A pair made of a Fe-on-Ga substitution and a Zr-on-Ga substitution in beta-gallium oxide (charge +1, spin 5/2, on the Ga site with 6 O at a mean 2.00 Å and the Ga site with 6 O at a mean 2.00 Å, about C1 symmetry, nucleus: O with 3 Ga at 1.87 to 2.10 Å and 1 Fe at 2.05 Å, 2.05 Å from the atom with the most spin) was studied in HSE06 hybrid DFT, where its spin-up minus spin-down p occupation in the atom's PAW sphere equals 0.070 electrons.

Within HSE06 hybrid DFT, a Rh-on-Si substitution in beta-silicon nitride in P6$_{3}$/m (charge -1, spin 1, about C1 symmetry, nucleus: N with 2 Si at 1.65 to 1.66 Å and 1 Rh at 2.05 Å, 2.05 Å from the atom with the most spin) is found to have a spin-up minus spin-down p occupation in the atom's PAW sphere of 0.100 electrons.

Ca on Al's site next to Si on Al's site in α-Al2O3 in R-3c (charge +1, spin 1/2, about C1 symmetry, nucleus: O with 4 Al at 1.87 to 2.18 Å and 1 O at 2.12 Å, with the most spin) was studied in HSE06 hybrid DFT, where its spin-up minus spin-down p occupation in the atom's PAW sphere equals 0.425 electrons.

An Os-on-Hf substitution in monoclinic hafnium oxide in P2$_{1}$/c (charge +1, spin 3/2, about C1 symmetry, nucleus: O with 1 Os at 1.89 Å and 2 Hf at 2.11 to 2.20 Å, 1.89 Å from the atom with the most spin) was studied in HSE06 hybrid DFT, where its spin-up minus spin-down p occupation in the atom's PAW sphere equals 0.129 electrons.

A pair made of an Al-on-Y substitution and a Si-on-Y substitution in cubic yttrium oxide in Ia$\bar{3}$ (charge 0, spin 1/2, on the Y site with 6 O at a mean 2.28 Å and the Y site with 6 O at a mean 2.28 Å, about C1 symmetry, nucleus: O with 1 Si at 1.66 Å and 3 Y at 2.47 to 2.79 Å, 2.72 Å from the atom with the most spin) was studied in HSE06 hybrid DFT (remark: this charge is never the stable one), where its spin-up minus spin-down p occupation in the atom's PAW sphere equals 0.008 electrons.

Within HSE06 hybrid DFT, a pair made of a F-on-N substitution and a Li-on-Ga substitution in hexagonal gallium nitride (charge +1, spin 1/2, about Cs symmetry, nucleus: Li with 3 N at 1.92 to 2.37 Å and 1 F at 2.07 Å, part of the defect, 2.37 Å from the atom with the most spin) is found to have a spin-up minus spin-down p occupation in the atom's PAW sphere of 0.002 electrons.

Within HSE06 hybrid DFT, a pair made of a La-on-Zr substitution and a H interstitial defect in ordered Hf$_{0.5}$Zr$_{0.5}$O$_{2}$ in Pc (polar orthorhombic phase, Hf and Zr in alternate (001) planes, charge +1, spin 1/2, about C1 symmetry, nucleus: O with 1 O at 2.07 Å, 2 Hf at 2.19 to 2.34 Å and 2 Zr at 2.22 to 2.26 Å, 2.07 Å from the atom with the most spin) (remark: a lower, rearranged state exists) is found to have a spin-up minus spin-down p occupation in the atom's PAW sphere of 0.348 electrons.

Within HSE06 hybrid DFT, a pair made of a Ga-on-Al substitution and a Mg-on-Al substitution in 2H-aluminum nitride (charge 0, spin 1/2, about Cs symmetry, nucleus: N with 3 Al at 1.88 to 1.89 Å and 1 Ga at 1.95 Å, 2.99 Å from the atom with the most spin) is found to have a spin-up minus spin-down p occupation in the atom's PAW sphere of 0.047 electrons.

A pair made of an O-on-N substitution and a missing B atom in BN (boron nitride) in F$\bar{4}$3m (charge 0, spin 1, about C3v symmetry, nucleus: N with 3 B at 1.51 to 1.52 Å, with the most spin, mean of 3 alike) was studied in HSE06 hybrid DFT, where its spin-up minus spin-down p occupation in the atom's PAW sphere equals 0.388 electrons.

A Co-on-Zr substitution in m-zirconia (charge -2, spin 3/2, about C1 symmetry, nucleus: O with 3 Zr at 2.11 to 2.21 Å and 1 Co at 2.23 Å, 2.23 Å from the atom with the most spin) was studied in HSE06 hybrid DFT, where its spin-up minus spin-down p occupation in the atom's PAW sphere equals 0.018 electrons.

A pair made of an Al-on-Si substitution and an Al-on-Si substitution in sinoite (disilicon dinitride oxide) (charge -1, spin 1/2, about C1 symmetry, nucleus: O with 2 Si at 1.62 to 1.63 Å, 2.71 Å from the atom with the most spin) was studied in HSE06 hybrid DFT, where its spin-up minus spin-down p occupation in the atom's PAW sphere equals 0.021 electrons.

Within HSE06 hybrid DFT, a pair made of a Zr-on-La substitution and a missing O atom in A-lanthanum oxide (charge -2, spin 3/2, on the O site with 4 La at a mean 2.39 Å, about C3v symmetry, nucleus: O with 1 Zr at 2.06 Å and 3 La at 2.41 to 2.61 Å, 2.61 Å from the atom with the most spin, mean of 3 alike) is found to have a spin-up minus spin-down p occupation in the atom's PAW sphere of 0.027 electrons.